## Ni₂RhY (C2/m, No. 12)
HSE12 results
remark: doubtful: it relaxed to a cell whose proportions differ from the given one's by over 8%
magnetic moment: 0.35 μB/atom